DFT results

Fe1 Ni4 (#87)
functional: SevenNet-0 (machine-learned potential)
G_VRH: 59.43 GPa
Young's modulus (Voigt–Reuss–Hill average): 160.2 GPa
ν_VRH: 0.348
longitudinal acoustic velocity (polycrystalline average): 5.372 km/s
speed of sound (shear waves, polycrystal): 2.593 km/s
θ_D from elastic constants: 391.1 K

K2 La1 Te4 Y1 (#10)
functional: DFT-r2SCAN
mass per unit volume: 4.516 g/cm³
mean nearest-neighbour distance: 3.245 Å
lattice parameter along the a axis: 7.979 Å
b-axis length: 4.604 Å
c-axis lattice parameter: 8.593 Å
conventional unit cell angle β: 108.0 °

CsRbPb2Br6 (Pmn21)
functional: DFT-r2SCAN
m_e*: 0.67 m_e

Co2 Ir3 Ti3 (#189)
functional: DFT-HSE06
E_f: -0.47 eV atom⁻¹